Compound	Symmetry	Case	Functional	Theoretical band-gap energy [eV]	observed
N8Nb3Ta3V2	P3m1, trigonal	-	DFT-PBEsol	0.00	-
Al2In2S3Se	Pm, monoclinic	biaxial ε∥ = +1.5%, (010) plane	DFT-PBEsol	1.36	-
Al2NP	P3m1	+1.2% biaxial strain in the (0001) plane	DFT-HSE06	0.31	-
CoZn	P-6m2, hexagonal	biaxial ε∥ = +2.25%, (0001) plane	revPBE	0.00	-
ordered AlSe0.5S0.5	P-3m1, trigonal	at the lattice parameters of Ga2SeS	LDA (VWN)	0.91	-
MoTe2	-	sheet, +1.2% uniaxial strain along a shortest lattice vector	PBE0@PBE	2.37	-
α-quartz GeO2	-	-	DFT-PBEsol	3.37	band gap 6.6 eV (hexagonal, quartz type)
NaCl-type AlAs	-	-	r²SCAN+D3(BJ)	0.00	AlAs (F-43m): band gap 2.17 eV (300 K)